Computed values

Crystal; Space group; Case; Theory; Remark; Result
tetragonal AgPtW; P4/nmm; -1.2% biaxial strain in the (001) plane; r2SCAN+D3(BJ)-ATM+SOC; -; "density of states within about 0.2 eV of the Fermi level 0.452 states/eV per atom; energy relative to the unstrained cell 5.898 meV/atom; mean in-plane stress, positive in tension -4.761 GPa"
orthorhombic ordered Ba0.5Ca0.5NiRuGe2; C222; -; AM05; -; density of states within about 0.2 eV of the Fermi level 0.425 states/eV per atom
ZrMoC2; R3m; -; PBEsol; -; density of states within about 0.2 eV of the Fermi level 0.691 states/eV per atom
orthorhombic InZn2PdSr; Imm2; -; HSEsol; -; density of states within about 0.2 eV of the Fermi level 0.467 states/eV per atom
tetragonal Ga2Mn2La; I4/mmm; -; r2SCAN+SOC; not the ground state; "density of states within about 0.2 eV of the Fermi level 0.603 states/eV per atom; largest spin moment on one atom 3.928 μB; largest orbital moment on one atom, in size 0.003 μB"
Zr2Sn; I4/mmm; -; PBEsol; -; "density of states within about 0.2 eV of the Fermi level 0.803 states/eV per atom; mean Fermi velocity 2.874 10⁵ m/s; shear modulus (Hill average) 46.74 GPa; Young's modulus (Hill average) 122.9 GPa; elastic constant C11 149.6 GPa; elastic constant C12 117.0 GPa"
tetragonal PbZnCuAgTe4; I-4; -; r2SCAN+rVV10; -; density of states within about 0.2 eV of the Fermi level 0.275 states/eV per atom
tetragonal Ga2In2Ba; I4/mmm; -; PBEsol; -; "density of states within about 0.2 eV of the Fermi level 0.244 states/eV per atom; shear modulus (Hill average) 30.13 GPa; Young's modulus (Hill average) 74.70 GPa; elastic constant C11 75.59 GPa; elastic constant C12 33.89 GPa; elastic constant C13 31.25 GPa"
monoclinic ordered HfPtZn0.5Hg0.5; C2/m; +1.6% biaxial strain in the (001) plane; HSE06; -; "density of states within about 0.2 eV of the Fermi level 0.239 states/eV per atom; energy relative to the unstrained cell 7.219 meV/atom; mean in-plane stress, positive in tension 3.837 GPa"
Be2Ta; P6/mmm; on the lattice of Be2Zr; HISS; -; "density of states within about 0.2 eV of the Fermi level 0.288 states/eV per atom; mean Fermi velocity 6.565 10⁵ m/s"
tetragonal In5PdSc; P4/mmm; -; HSE06; doubtful: the k-mesh, or the interpolation on it, may be too coarse; density of states within about 0.2 eV of the Fermi level 0.374 states/eV per atom
CuCoP; P4/nmm; -; LDA; -; "density of states within about 0.2 eV of the Fermi level 0.768 states/eV per atom; largest spin moment on one atom 0.000 μB"
orthorhombic InMn2C2; Cmmm; -; HSE06; not the ground state; "density of states within about 0.2 eV of the Fermi level 0.276 states/eV per atom; spin polarisation near the Fermi level -7.36 %; largest spin moment on one atom 4.125 μB"
tetragonal TaHfSc2O; P4/mmm; -; r²SCAN; -; density of states within about 0.2 eV of the Fermi level 0.877 states/eV per atom
TaVMoRu; P4mm; +1.5% biaxial strain in the (100) plane; HSE06; -; "density of states within about 0.2 eV of the Fermi level 0.255 states/eV per atom; mean Fermi velocity 4.676 10⁵ m/s; energy relative to the unstrained cell 11.32 meV/atom; mean in-plane stress, positive in tension 7.981 GPa"
tetragonal AgTaHf; P4/nmm; -; PBEsol; -; "density of states within about 0.2 eV of the Fermi level 0.819 states/eV per atom; shear modulus (Hill average) 62.29 GPa; Young's modulus (Hill average) 164.3 GPa; elastic constant C11 206.8 GPa; elastic constant C12 116.6 GPa; elastic constant C13 126.4 GPa"
orthorhombic Al4YAg; Immm; on the lattice of MgYAl4; WC; -; density of states within about 0.2 eV of the Fermi level 0.433 states/eV per atom
cubic V3Si (trivanadium silicide); Pm-3m; -; MS-B86bl; -; "density of states within about 0.2 eV of the Fermi level 1.278 states/eV per atom; mean Fermi velocity 1.893 10⁵ m/s"
tetragonal InCuPt2; P4/mmm; -; MS1; -; "density of states within about 0.2 eV of the Fermi level 0.255 states/eV per atom; mean Fermi velocity 6.155 10⁵ m/s"
orthorhombic ScGe2 (scandium digermanide); Cmcm; -1% biaxial strain in the (001) plane; HSE12s; -; "density of states within about 0.2 eV of the Fermi level 0.316 states/eV per atom; energy relative to the unstrained cell 2.021 meV/atom; mean in-plane stress, positive in tension -1.816 GPa"
cubic SnAgY2; Fm-3m; -; r²SCAN; -; "density of states within about 0.2 eV of the Fermi level 0.849 states/eV per atom; mean Fermi velocity 2.726 10⁵ m/s; shear modulus (Hill average) 27.77 GPa; Young's modulus (Hill average) 73.78 GPa; elastic constant C11 92.19 GPa; elastic constant C12 61.21 GPa"
L21 InNi2Ti; -; -; GAM; -; "density of states within about 0.2 eV of the Fermi level 0.917 states/eV per atom; mean Fermi velocity 2.546 10⁵ m/s"
orthorhombic AgPdRhHf; Pmmm; -; LDA; -; "density of states within about 0.2 eV of the Fermi level 0.190 states/eV per atom; mean Fermi velocity 3.751 10⁵ m/s"
hexagonal Al3Zn2Ba; P6/mmm; -; BLYP; -; density of states within about 0.2 eV of the Fermi level 0.452 states/eV per atom